DFT results

Crystal; Symmetry; System; Theory; Theoretical energy gap [eV]; experiment
AuGaO₃; C2/c; cell parameters taken from AuAlO₃; SCAN; 1.48; -
Ga₆N₅P; P6̄m2; -; r2SCAN+D3(BJ); 0.53; -
AsGa₂AlN₄; P4̄m2; pressurized to 12 GPa; PBEsol; 0.00; -
B4 ZnO; -; [11̄00]–[0001] shear strain: +1.8%; PBE0@PBE; 3.16; unstrained ZnO (P63mc): band gap = 3.4 eV (0 K)
hexagonal ZnS; -; -; HSE06; 3.30; band gap = 3.91 eV (2H, 2 K, gap at Gamma)
HfZr₂SiO₈; I4̄; [001]–[100] shear strain: +1.5%; PBE; 4.09; -
TiMoS₂Te₂; P6̄m2; +0.75% equibiaxial strain in (0001); r2SCAN+rVV10; 0.00; -
TaNbSe₂S₂I₄; -; 2D sheet, uniaxial ΔL/L_0 = +1.5% along the in-plane direction orthogonal to a shortest lattice vector; LDA; 1.33; -
Cd4TeS3; P-43m; -; PBE; 0.75; -
Lu₂TaPO₈; Cm; -; r2SCAN; 3.34; -
BaZr₃O₆; P4/mmm; cell parameters taken from BaTi₃O₆; PW91; 0.00; -
ordered Ga₀.₇₅In₀.₂₅P; P3m1; -; GW (G0W0 from PBE); 1.66; -